When an unsupported (110) slab of rutile GeO2 (space group P42/mnm) containing 6 cation layers (2×1, bare, 1 Hf for Ge per cell (36 Å²), dopants in the topmost cation layer) is calculated with r2SCAN+rVV10 (remark: this method missed its lab check), the segregation energy from the film's middle (negative if favorable) is -0.227 eV per Hf.

When an unsupported (110) slab of rutile TiO2 (space group P42/mnm) containing 6 cation layers (1 Hf_Ti in a bare 2×1 cell of 38 Å², dopants in the first subsurface cation layer) is calculated with r2SCAN on r2SCAN+rVV10 geometries (remark: the same calculation in r2SCAN+rVV10 missed its lab check), the segregation energy from the film's middle (negative if favorable) is -0.042 eV per Hf.